Crystal & System & Method & Remark & Result \\
\hline
InGaZnO4 in the amorphous state & Zn atom (bonded to 4 O; 3.81 Å from the defect) at interstitial H (charge -1; as a hydroxyl; nearest metals Zn at 2.2 Å, Zn at 2.3 Å, Ga at 2.4 Å, In at 2.7 Å and In at 3.0 Å) & LAK on r²SCAN geometries & such values missed their lab check; a learned potential made the glass; it may ionize in a larger cell; metals trap two of the electrons, and in HSE06 such forms are almost never as stable as charge +1; includes a lasting rearrangement of the glass & ⁶⁷Zn NMR quadrupolar coupling parameter C_Q -20.7 MHz \\
α-cristobalite SiO2(101) surface with 4.9 single silanols/nm² & etch step (*O)3Si(NH2) + HCl(g) → (*O)3SiCl + NH3(g) (HCl replacing NH2), in-plane cell area of 1.63 nm² & HSE06-D3(BJ)//r²SCAN+rVV10 & not checked against measurements; a lower adsorbed state, with the proton already passed, may exist & E_ads = E(surface + reactant) − E(surface) − E(reactant) -0.50 eV \\